crystal, symmetry, case, theory, remark, result
monoclinic ZrO2, -, "antimony-for-zirconium substitution, global-minimum configuration found for each charge state", DD-r²SCAN, not checked against measurements, charge-state transition level (+1/-1) referenced to the VBM 3.72 eV; pressure coefficient of the (+1/-1) transition level relative to the valence band maximum 37 meV/GPa; d[E_C − ε(+1/-1)]/dP -35 meV/GPa
the aqueous cleavage of the Ge-O bond of GeH2(SiH3)-OH (a cluster model of SiGe) by HF, -, "3 further explicit waters, etchant at 1 mol/L, associative path", LC-ωPBE-D3(BJ)/SMD//B3LYP-D4, this method missed its lab check, "Gibbs free energy of the reactant complex relative to the separated reactants at 25 °C 16.7 kJ mol⁻¹; ΔG_TS1 vs. isolated reactants (Ge–F bond making plus 4 H transfers, T = 25 °C) 62.1 kJ mol⁻¹; Gibbs free energy of the intermediate (adduct) relative to the separated reactants at 25 °C 12.3 kJ mol⁻¹; relative free energy of the product complex (PC) at 25 °C, with the sum of the isolated reactants set to zero 11.6 kJ mol⁻¹"
amorphous In-Ga-Zn oxide (In:Ga:Zn = 5:1:3), -, "Zn atom (bonded to 4 O; 3.64 Å from the defect) at an O vacancy holding two H (charge 0; as two H on metals; the missing O was bonded to 3 In and 1 Ga; nearest metals Ga at 1.9 Å, In at 2.3 Å, In at 2.3 Å, In at 2.4 Å and In at 3.5 Å)", LAK on r²SCAN geometries, such values missed their lab check; a learned potential made the glass, ⁶⁷Zn quadrupolar coupling constant C_Q 26.8 MHz
free pair of neutral lutetium and hafnium atoms, -, "spin-polarized (unrestricted), lowest state found", scalar-relativistic Hartree-Fock, unlike r2SCAN's, twice the total spin projection (2S_z) at 1.6 Å 5; twice the total spin projection (2S_z) at 1.8 Å 5; twice the total spin projection (2S_z) at 2 Å 5; twice the total spin projection (2S_z) at 2.2 Å 5
gas-phase reaction AlH2(NHtBu) → AlH2 + NHtBu, -, -, a collision-limit estimate on PBE0-D3(BJ), not checked against measurements, common logarithm of an upper bound on the high-pressure-limit rate constant in s⁻¹ at 200 °C -25.8; common logarithm of an upper bound on the high-pressure-limit rate constant in s⁻¹ at 300 °C -18.0; common logarithm of an upper bound on the high-pressure-limit rate constant in s⁻¹ at 400 °C -12.5
non-crystalline Ga-Zn oxide of metal composition Ga:Zn = 1:1, -, "Ga atom (neighbours O at 1.84, 1.85, 1.87 and 1.87 Å; nearest metal Ga at 2.89 Å; 4.46 Å from the defect) at an O vacancy (charge +1; the missing O was bonded to 3 Ga; nearest metals Ga at 1.9 Å, Ga at 2.3 Å, Zn at 2.8 Å, Ga at 3.0 Å and Zn at 3.4 Å)", HSE06 on r²SCAN geometries, not checked against measurements; a learned potential made the glass; this method's Ga and In couplings were 30 to 70% too small in two measured radicals; the isotropic part lacks core polarization; this form is never the stable one in HSE06, isotropic ⁶⁹Ga hyperfine interaction A_iso 59.6 MHz; smallest-magnitude principal value of the ⁶⁹Ga hyperfine tensor 57.3 MHz; principal ⁶⁹Ga hyperfine coupling constant of intermediate magnitude 57.4 MHz; ⁶⁹Ga hyperfine principal value (largest in magnitude) 64.1 MHz
interstitial oxygen in amorphous Ga2O3, -, "at a site where it rests at charge 0 as a peroxide ion, with O bonded to Ga at 2.14 Å, Ga at 2.16 Å, and O bonded to Ga at 1.84 Å", HSE06 (relaxed in HSE06), "a learned potential made the glass; not checked against measurements, and a related check on crystals missed; one site in one model", charge-state transition level (0/-1) under the CBM 1.23 eV; charge-state transition level (-1/-2) under the CBM 2.22 eV; charge-state transition level (0/-2) referenced to the VBM 1.92 eV; charge-state transition level (0/-1) referenced to the VBM 2.41 eV; charge-state transition level (-1/-2) referenced to the VBM 1.42 eV
gaseous TiCl3(NH2), -, name: amidotrichlorotitanium, binary-encounter-Bethe (BEB) theory on Hartree-Fock orbitals with an ωB97M-V threshold, not checked against measurements; Hartree-Fock's electronic state may differ from DFT's, Maxwell-averaged electron ionisation rate coefficient ⟨σv⟩ at T_e = 2 eV 2e-16 m³/s; Maxwell-averaged electron ionisation rate coefficient ⟨σv⟩ at T_e = 3 eV 2.1e-15 m³/s; Maxwell-averaged electron ionisation rate coefficient ⟨σv⟩ at T_e = 5 eV 1.6e-14 m³/s; Maxwell-averaged electron ionisation rate coefficient ⟨σv⟩ at T_e = 10 eV 9.4e-14 m³/s
pristine NiSi(010) in the Pnma setting with b as the smallest lattice parameter, -, "surface Si atom (bonded to 4 Ni, and to O of the adsorbate; 0.1 Å above the adsorbate-free surface's top heavy atom) beside intact adsorbed W(CO)6, areal coverage of 0.89 per square nanometer", r²SCAN+rVV10, "the thin slab distorts; the surface is metastable, as it has a lower form; a bond of the surface opens", d_min(Si–Ni) 2.24 Å; distance from Si to its farthest bonded Ni neighbor 2.36 Å; substrate–adsorbate bond distance d(Si–O) 1.81 Å
amorphous HfO2 with 6.7 OH per 100 Å² of surface, -, "reaction O-H* + HfCpCl3 → O-HfCl3* + CpH (HfCpCl3 = trichloro(cyclopentadienyl)hafnium) at a full inhibitor layer of bis(dimethylamino)dimethylsilane (bound by SiMe2(NMe2)2 + H* → SiC4H12N* + C2H7N; 1.7 per nm²), less one molecule per cell,, 10 Pa gas pressure, 1.19 nm² cell", transition-state theory on ωB97M-V//r²SCAN+rVV10, not checked against measurements; a higher saddle may lie on the way; an unconfirmed saddle; includes a rearrangement of the surface; one patch of a glass that a learned potential made; other bonds change too; with estimated vibrations, "log10 k_r (reverse reaction, k_r in s⁻¹) at 250 °C 6.2"
Si, "Fd-3m, no. 227", "Tl substituting for Si at the (111) coherent twin boundary, q = -1", r²SCAN (VASP), not checked against measurements, "E_seg at the site nearest the fault plane, negative for binding -0.089 eV"
"near-interfacial V_O defect containing 2 added H atoms, a-HfO2 on a-In2O3", -, "z = 2.0 Å into amorphous HfO2, with z = 0 at interface 1", HISS, one site in one model; a lower structure may be missing; the passivant doesn't stay bonded at the defect; not checked against measurements, "energy released on binding 2 free H atoms, for E_F = E_VBM of amorphous In2O3 12.46 eV; total detachment energy of 2 H to free atoms, Fermi level at midgap of amorphous In2O3 9.50 eV; −ΔE for the capture of 2 free H atoms, E_F at the CBM of a-In2O3 6.54 eV"